When Ba2SrZn2P4 (space group C2/m, No. 12) is calculated with r2SCAN+rVV10, the elastic constant (C11) is 106 GPa, the elastic constant (C12) is 35.8 GPa, the elastic constant (C13) is 26.1 GPa, the elastic constant (C22) is 98.4 GPa, the elastic constant (C23) is 40.1 GPa and the elastic constant (C33) is 96.2 GPa. When Sc3Pd7 (space group C2/m, No. 12) is calculated with r²SCAN, the elastic constant (C44) is 75.6 GPa, the elastic constant (C55) is 45.0 GPa, the elastic constant (C66) is 79.3 GPa, the elastic constant (C15) is 8.1 GPa, the elastic constant (C25) is 9.2 GPa and the elastic constant (C35) is -15.4 GPa. When YMg16Al12 (space group I-43m, No. 217) is calculated with r²SCAN, the elastic constant (C11) is 102 GPa, the elastic constant (C12) is 33.2 GPa and the elastic constant (C44) is 19.4 GPa. When MnPt3Sb8 (space group R-3) is calculated with r²SCAN, the elastic constant (C11) is 167 GPa, the elastic constant (C12) is 53.7 GPa, the elastic constant (C13) is 68.0 GPa, the elastic constant (C33) is 156 GPa, the elastic constant (C44) is 64.6 GPa and the elastic constant (C14) is 15.1 GPa. When UCo2Si2 (space group I4/mmm, No. 139) is calculated with r²SCAN, the elastic constant (C11) is 262 GPa, the elastic constant (C12) is 98.8 GPa, the elastic constant (C13) is 93.8 GPa, the elastic constant (C33) is 290 GPa, the elastic constant (C44) is 102 GPa and the elastic constant (C66) is 104 GPa. We ran r2SCAN+rVV10 on C13H22N2O (space group P-1, No. 2) and found that its elastic constant (C44) is 5.9 GPa, its elastic constant (C55) is 6.4 GPa, its elastic constant (C66) is 5.0 GPa, its elastic constant (C14) is 0.8 GPa, its elastic constant (C15) is 1.4 GPa and its elastic constant (C16) is 1.8 GPa. We ran r²SCAN on Hf5TaSi4 (space group P4/m, No. 83) and found that its elastic constant (C16) is -2.0 GPa. When SrCaGa2 (space group Amm2) is calculated with r²SCAN, the elastic constant (C11) is 92.6 GPa, the elastic constant (C12) is 18.0 GPa, the elastic constant (C13) is 18.8 GPa, the elastic constant (C22) is 49.5 GPa, the elastic constant (C23) is 29.5 GPa and the elastic constant (C33) is 47.5 GPa. When Zr6PtBi (space group Pm-3, No. 200) is calculated with r²SCAN, the elastic constant (C11) is 226 GPa, the elastic constant (C12) is 65.0 GPa and the elastic constant (C44) is 45.2 GPa. When La2ZnPtO6 (space group R-3, No. 148) is calculated with r²SCAN, the elastic constant (C15) is 10.9 GPa. When Bi2NiO6 (space group P42/mnm) is calculated with r2SCAN+U, the elastic constant (C11) is 182 GPa, the elastic constant (C12) is 131 GPa, the elastic constant (C13) is 119 GPa, the elastic constant (C33) is 320 GPa, the elastic constant (C44) is 66.1 GPa and the elastic constant (C66) is 152 GPa. When C10H14INO3 (space group P-1, No. 2) is calculated with r2SCAN+rVV10, the elastic constant (C44) is 7.9 GPa, the elastic constant (C55) is 6.1 GPa, the elastic constant (C66) is 8.6 GPa, the elastic constant (C14) is -3.1 GPa, the elastic constant (C15) is 3.2 GPa and the elastic constant (C16) is -1.2 GPa. When LaGaOS2 (space group Pca2_1, No. 29) is calculated with r²SCAN, the elastic constant (C11) is 116 GPa, the elastic constant (C12) is 40.4 GPa, the elastic constant (C13) is 24.7 GPa, the elastic constant (C22) is 87.9 GPa, the elastic constant (C23) is 39.4 GPa and the elastic constant (C33) is 139 GPa. We ran r²SCAN on NaNd2RuO6 (space group P2_1/c, No. 14) and found that its elastic constant (C46) is -1.1 GPa. When C8H18N2O4 (space group P-1) is calculated with r2SCAN+rVV10, the elastic constant (C11) is 37.9 GPa, the elastic constant (C12) is 8.4 GPa, the elastic constant (C13) is 13.8 GPa, the elastic constant (C22) is 22.9 GPa, the elastic constant (C23) is 12.2 GPa and the elastic constant (C33) is 29.5 GPa. We ran r²SCAN on Ca2Ti6O11N2 (space group Cm, No. 8) and found that its elastic constant (C46) is 13.4 GPa.